Simulation summary

| Formula | Space group | Theory | Remark | Alloy formation enthalpy from the C2/m parent compounds CuGaBr4 and CuGaI4 [meV/atom] |
|---|---|---|---|---|
| monoclinic CuGaI2Br2 | No. 12 | vdW-DF-cx | doubtful: the cell and its end members may not have kept one structure | 6.913 |
| monoclinic CuGaI3Br | No. 8 | vdW-DF-cx | doubtful: the cell and its end members may not have kept one structure | 8.293 |